A random mixed crystal of Co$_{2}$Mn$_{0.5}$Hf$_{0.5}$Sn [Fm-3m] was studied in DFT-r2SCAN, where its average sphere-integrated spin moment magnitude per Co atom equals 1.08 μ_B, its average sphere-integrated spin moment magnitude per Hf atom equals 0.18 μ_B and its average sphere-integrated spin moment magnitude per Mn atom equals 3.57 μ_B. Within r²SCAN+U, a random mixed crystal of Ni$_{0.5}$Zn$_{0.5}$WO$_{4}$ [P2/c] is found to have an average sphere-integrated spin moment magnitude per Ni atom of 1.71 μ_B. A random mixed crystal of Lu$_{2}$RuTiO$_{7}$ [Fd-3m] was studied in DFT-r2SCAN, where its average sphere-integrated spin moment magnitude per Ru atom equals 1.18 μ_B. A random mixed crystal of Al$_{3.75}$Co$_{0.25}$C$_{3}$ [R-3m] was studied in DFT-r2SCAN, where its average sphere-integrated spin moment magnitude per Co atom equals 1.50 μ_B. A random mixed crystal of CuW$_{0.75}$Mo$_{0.25}$O$_{4}$ [P-1] was studied in DFT-r2SCAN, where its average sphere-integrated spin moment magnitude per Cu atom equals 0.67 μ_B and its average sphere-integrated spin moment magnitude per O atom equals 0.05 μ_B. Within r²SCAN+U, a random alloy of YV0.625Al0.375O3 [Pnma] is found to have an average sphere-integrated spin moment magnitude per V atom of 1.50 μ_B.